Computed values

zinc-blende-type AlN alloyed with Zn and Ge at cation fractions of 25% and 25%, respectively, cell and ions relaxed to zero stress, single Al24Zn12Ge12N48 SQS cell | HSE06 on r2SCAN+rVV10 geometries (remark: not checked against measurements) | energy relative to the wurtzite-type (B4) structure: 15.0 meV per formula unit
co-substituted layered hexagonal AlN (no buckling allowed) with Si at a cation fraction of 8.33% and C at an anion fraction of 8.33%, cell and ions relaxed to zero stress, single Al44Si4C4N44 SQS cell | DFT (LDA) (remark: not checked against measurements) | energy relative to the wurtzite-type (B4) structure: 233.8 meV per formula unit
rs-Al0.75Sc0.25N with 4.17 cation% Ca and 4.17 cation% Hf, cell and ions relaxed to zero stress, single Al32Sc12Hf2Ca2N48 SQS cell | HSE06 on r2SCAN+rVV10 geometries (remark: the same calculation in r2SCAN+rVV10 missed its lab check) | energy relative to the wurtzite-type (B4) structure: 150.3 meV per formula unit
zinc-blende-type Al0.75Sc0.25N alloyed with Mg and Hf at cation fractions of 8.33% and 8.33%, respectively, cell and ions relaxed to zero stress, single Al28Sc12Hf4Mg4N48 SQS cell | r2SCAN+rVV10 (remark: not checked against measurements) | energy relative to the wurtzite-type (B4) structure: 120.6 meV per formula unit
rs-AlN with 4.17 cation% Ca and 4.17 cation% Ge, cell and ions relaxed to zero stress, single Al44Ca2Ge2N48 SQS cell | DFT-PBEsol (remark: the same calculation in r2SCAN+rVV10 missed its lab check) | energy relative to the wurtzite-type (B4) structure: 256.0 meV per formula unit
rs-ZnO with 8.33 cation% Li and 8.33 cation% Sc, cell and ions relaxed to zero stress, single Zn40Li4Sc4O48 SQS cell | DFT (LDA) (remark: the same calculation in r2SCAN+rVV10 missed its lab check) | energy relative to the wurtzite-type (B4) structure: 86.5 meV per formula unit
magnesium-doped BeO, hexagonal BN-like polymorph with planarity enforced, 16.7% cation-site doping, cell and ions relaxed to zero stress, single Be40Mg8O48 SQS cell | DFT-r2SCAN (remark: not checked against measurements) | energy relative to the wurtzite-type (B4) structure: 238.9 meV per formula unit
rock salt AlN with Sr on 8.33% of the cation sites and Si on 8.33% of the cation sites, stress-free, one quasi-random Al40Sr4Si4N48 cell | DFT-r2SCAN (remark: the same calculation in r2SCAN+rVV10 missed its lab check) | energy relative to the wurtzite-type (B4) structure: 489.9 meV per formula unit
rock salt AlN with Si on 4.17% of the cation sites and C on 4.17% of the anion sites, stress-free, one quasi-random Al46Si2C2N46 cell | r2SCAN+rVV10 (remark: this method missed its lab check) | energy relative to the wurtzite-type (B4) structure: 355.1 meV per formula unit
zinc-blende-type AlN alloyed with Ca and Ge at cation fractions of 25% and 25%, respectively, cell and ions relaxed to zero stress, single Al24Ca12Ge12N48 SQS cell | DFT-r2SCAN (remark: not checked against measurements) | energy relative to the wurtzite-type (B4) structure: 100.2 meV per formula unit
rs-Al0.75Sc0.25N with 2.08 cation% Mg and 2.08 cation% Si, cell and ions relaxed to zero stress, single Al34Sc12SiMgN48 SQS cell | DFT-PBEsol (remark: the same calculation in r2SCAN+rVV10 missed its lab check) | energy relative to the wurtzite-type (B4) structure: 79.3 meV per formula unit
rs-AlN with 8.33 cation% Li and 16.7 cation% Hf, cell and ions relaxed to zero stress, single Al36Hf8Li4N48 SQS cell | DFT-r2SCAN (remark: the same calculation in r2SCAN+rVV10 missed its lab check) | energy relative to the wurtzite-type (B4) structure: 195.0 meV per formula unit